α-quartz SiO2(0001) slab at a geminal hydroxyl coverage of 9.7 OH/nm², etch step (*O)2SiF2 + SF4(g) → (*O)SiF3 + *OSF3 (SF4 breaking the Si-O back bond), cell area 1.44 nm²; r²SCAN+rVV10; interatomic distance between the newly bonded Si and F atoms in the product: 1.57 Å; interatomic distance between the newly bonded O and S atoms in the product: 1.80 Å
amorphous Si2N2O with 1.7 NH2, 3.4 OH and 3.4 NH per nm², etch step (*NH)2(*O)Si(OH) + HF(g) + HF(g) → (*NH)2(*O)SiF + HF(g) + H2O(g) (HF replacing OH, with a second HF as the proton's relay), at the Si that starts bonded to O at 1.62, O at 1.66, N at 1.70 and N at 1.73 Å, whose 1.62 Å bond breaks, 1.18 nm² cell; r²SCAN+rVV10 (remark: its edge-sharing tetrahedra may be unusually reactive; one patch of a glass that a learned potential made; one site of one small amorphous model; the surface is metastable, as it has a lower form); interatomic distance between the newly bonded Si and F atoms in the product: 1.59 Å
Si(100) 2×1 with both atoms of every dimer bearing one H, etch step (*O)2(*SiH)SiF + HF(g) → (*O)2SiF2 + *SiH2 (HF breaking the Si-Si dimer bond; O inserted in two of its back bonds), 1.18 nm² supercell; r²SCAN+rVV10; new silicon–fluorine bond length in the product: 1.57 Å; new silicon–hydrogen bond length in the product: 1.49 Å
amorphous Si3N4 with 4.3 NH2 and 4.3 NH per nm², etch step (*N)3Si(NH2) + HF(g) → (*N)2SiF(NH2) + *NH (HF breaking the Si-N back bond), at the Si that starts bonded to N at 1.72, N at 1.75, N at 1.77 and N at 1.77 Å, whose 1.77 Å bond breaks, 1.16 nm² cell; r²SCAN+rVV10 (remark: its edge-sharing tetrahedra may be unusually reactive; one patch of a glass that a learned potential made; one site of one small amorphous model; the surface is metastable, as it has a lower form); interatomic distance between the newly bonded Si and F atoms in the product: 1.60 Å; interatomic distance between the newly bonded N and H atoms in the product: 1.02 Å
(100) surface of Si0.5Ge0.5 in the 2×1 reconstruction with one H at each end of every dimer, etch step (*Ge)(*GeH)(*Si)SiH + F2(g) → (*GeH)(*Si)SiHF + *GeF (F2 breaking the Si-Ge back bond), attack on the 2.40 Å bond of Si, initial distances to H, Si, Ge and Ge of 1.49, 2.36, 2.40 and 2.45 Å respectively, 1.22 nm² slab cell; r²SCAN+rVV10 (remark: one random arrangement of the alloy); interatomic distance between the newly bonded Si and F atoms in the product: 1.60 Å; interatomic distance between the newly bonded Ge and F atoms in the product: 1.80 Å